Calculations on an O atom (bonded to 3 Ga at 1.83 to 1.93 Å) in reduced-density amorphous InGaZnO<sub>4</sub> (ρ = 4.75 g cm⁻³) (non-defective cell, melt-quench realization 3) with r2SCAN (remark: such values missed their lab check; a learned potential made the glass) yield a ¹⁷O NMR quadrupolar coupling parameter C_Q of 4.86 MHz and an EFG asymmetry parameter η of 0.15.